Computed values

## FeNaO₂ in R-3m, rhombohedral, AFM stacking of FM (11-20) layers
LDA results
largest spin moment on one atom: 0.944 μB
energy relative to the ferromagnetic start: 44.68 meV per Fe atom
lab value: FeNaO2 (β, Pna21): ordered moment = 4.2 μB (for Fe, 290 K)

## TiZrZn₂O₆ in C2/m, monoclinic, +2% biaxial (001) strain at constant perpendicular cell length
HSEsol results
calculated band gap: 3.76 eV

## Ti₂ZrBa₃O₉ in P4mm, tetragonal, under biaxial strain of +2% in the (001) plane
SCAN results
energy relative to the unstrained cell: 10.16 meV/atom
mean in-plane stress, positive in tension: 6.311 GPa

## SnSi₆C₇ in R3m, rhombohedral, under uniaxial strain of -2.25% in the [0001] direction
PET-MAD-S 1.6+D3(BJ) (machine-learned potential) results
volume: 10.9 Å³ per atom